DFT results

formula & space group & system & theory & remark & result \\
\hline
Fr₂AgInCl₆ & Fm3̄m & V(Cl)⁰, 40-atom cell, chemical potentials of the pure elements & N12 & doubtful & defect formation enthalpy ΔHf 2.25 eV \\
Mg₂Co₃Ga & - & (101̄0) thin film, roughly 8 angstroms thick, using the ordered phase's crystallographic axes, outermost cobalt atoms replaced by copper & r²SCAN & - & calculated electronic band gap 0.00 eV \\
Ti₄MoC₄N & R3̄m & Ru(Mo), sublattice concentration 1/4 & SG4 & doubtful: it includes the strain energy of another functional's geometry & substitution energy 1.77 eV \\
Ba₃Sr₂Ca & Cmmm & Ba(Sr)⁰, 24-atom cell, chemical potentials of the pure elements & MACE-MPA-0 (machine-learned potential) & - & defect formation enthalpy ΔHf -0.01 eV \\
BiNiF6 & R-3 & - & HSE & doubtful & DOS spin polarization near EF -12.70 % \\
MoNiAs & P6̄2m & Pb(As) (3-fold site), sublattice concentration 1/9 & r²SCAN & - & substitution energy 2.90 eV \\
BaSrNiMoO₆ & F4̄3m & Co(Ni), sublattice concentration 1/4 & GGA-PBEsol & doubtful & total spin moment per cell 6.97 μ_B; highest spin magnetic moment among all atomic sites 1.557 μ_B \\
KCuCl₂ & - & (112̄0) thin film, roughly 10 angstroms thick, using the ordered phase's crystallographic axes, outermost potassium atoms replaced by sodium & GGA-PBEsol & - & EA 2.59 eV \\